Calculated properties

ferroelectric o-phase (Pca21) Hf0.5Zr0.5O2 (001) layer between two grounded Nb (110) contacts, 8 cation planes thick, ordered alloy, bcc Nb strained to fit the film, abrupt single-domain model, polarization counted from cubic fluorite | r²SCAN+rVV10 (remark: not checked against measurements) | out-of-plane polarization at the film center normalized to the bulk value 98 %
gas-phase reaction Si(iPr)Cl3 → SiHCl3 + propene | PBE0-D3(BJ) | absolute wavenumber of the transition state's imaginary normal mode 488 cm⁻¹ | length of the C-H bond being cleaved at the first-order saddle point 1.842 angstrom | length of the Si-C bond being cleaved at the first-order saddle point 2.123 angstrom | transition-state Si-H bond length (bond being formed) 1.543 angstrom
reduced-density amorphous InGaZnO4 (ρ = 5.53 g cm⁻³), O atom (bonded to 2 In and 1 Zn; to 2 In, 1 Ga and 1 Zn without the defect; 1.74 Å from the defect) at interstitial H (charge -1; as a hydroxyl; nearest metals In at 2.5 Å, Ga at 2.6 Å, In at 2.8 Å, In at 2.8 Å and Zn at 2.9 Å) | r²SCAN (remark: not checked against measurements; a learned potential made the glass; it may ionize in a larger cell; metals trap two of the electrons, and in HSE06 such forms are almost never as stable as charge +1; without the cell's charged background, about 0.2 eV higher per unit of positive charge; with the core hole its sign may differ) | initial-state contribution to the O 1s binding energy shift from the average over O atoms in the defect-free film -0.28 eV | defect-induced initial-state shift in the O 1s binding energy of the same atom -0.24 eV
Zr3Cu4Si4 (space group Immm), r2SCAN structure, axes a < b < c | HSE | Sharvin conductance per unit area through the (111) plane 0.371 ×10¹⁵ S/m²
a-SiO2 (4.1 OH/nm²), reaction O-H* + MoO2Cl2 → O-MoO2Cl* + HCl at a full inhibitor layer of aniline (bound by aniline + OH* → C6H6N* + H2O; 3.4 per nm²), 1.45 nm² cell, gas at 10 Pa | transition-state theory on rev-vdW-DF2//r²SCAN+rVV10 (remark: not checked against measurements; one patch of a glass that a learned potential made; the slab has a lower form; with estimated vibrations) | log₁₀ of the net reaction rate per surface site (s⁻¹) at 250 °C, side reactions ignored -13.5 | log₁₀ of the net reaction rate per surface site (s⁻¹) at 400 °C, side reactions ignored -10.5 | log₁₀ of the net reaction rate per surface site (s⁻¹) at 550 °C, side reactions ignored -8.6
4H-silicon carbide (space group P63mc), pair made of O on the C site and S on the C site, 4H polytype, charge +2, C1 symmetry, atom: the defect's O, with 3 Si as neighbours | r²SCAN | ωE (stiffest axis, all other atoms clamped) 619 cm⁻¹ | Einstein wavenumber along the intermediate principal axis (all other atoms fixed) 451 cm⁻¹ | single-atom vibrational frequency in the softest direction with all other atoms frozen 340 cm⁻¹
aqueous half-reaction [RuO4(OH)]⁻ + H⁺ + e⁻ ⇌ [RuO4]⁻ + H2O | PBE0-D3(BJ)/SMD//B3LYP-D4 with 12 explicit outer waters (remark: the method's mean absolute error on like measurements is 0.19 V; a relaxation didn't converge) | standard potential E° vs. SHE 2.33 V
reaction Ru(EtCp)(dmpd)* → Ru(CH3C(CH)CHC(CH2)CH3)(EtCp)* + H* on Ru(0001) precovered with 10.1 H per nm², 1.59 nm² cell, dmpd: 2,4-dimethylpentadienyl | r²SCAN+rVV10//rev-vdW-DF2 (remark: the same calculation in rev-vdW-DF2 missed its lab check on clean surfaces' barriers; the search may have missed a lower arrangement of the layer) | intrinsic activation energy of the surface step, from the adsorbed reactant 0.56 eV | transition-state destabilization relative to the clean surface, both energies referenced to the gas (positive = less stable) 0.49 eV
asymmetric 61.9° grain boundary (1 -5 5)/(-7 -1 1) (Σ17) in CsCl-type NiAl | r²SCAN | largest interstitial void radius (void center to nearest nucleus) 2.08 angstrom
wurtzite-type Al0.75Sc0.25N substituted with calcium on 6.25% of the cation sites and compensating nitrogen vacancies on 2.08% of the nitrogen sites, stress-free, one quasi-random Al33Sc12Ca3N47 cell, lowest unconstrained path found for polarization reversal in 48 formula units | r²SCAN (remark: not checked against measurements) | ferroelectric switching barrier 62.4 meV per formula unit
fcc Cu(001) / bcc W(001) junction, listed from the bottom up, matched at 8:5 surface cells, strained by up to 0.5%, each crystal's close-packed rows turned from the last one's by 18° | LAK + Landauer transport (remark: the same calculation in r2SCAN missed its lab check; an idealized interface) | RA product 1.52 fΩ m² | mean reflection coefficient for electrons arriving from the bottom Cu layer 65.5 % | mean electron reflectance for downward incidence from the upper W 50.8 % | specific Landauer conductance (per unit area) 0.3835 ×10¹⁵ S/m²
the aqueous reaction HF + GeHF(GeH3)2 → GeF2(GeH3)2 + H2, undissociated molecules at 1 mol/L in pure water, no explicit solvent | PBE0-D3(BJ)/SMD//B3LYP-D4 (remark: checked against only a few measurements; the continuum hydrates HF too weakly) | reaction free energy at 25 °C -38.7 kJ mol⁻¹